First-principles data

formula	symmetry	system	theory	remark	electron affinity [eV]
InSbTe3	R3m	2D form, 1 layer	optB88-vdW	doubtful	4.77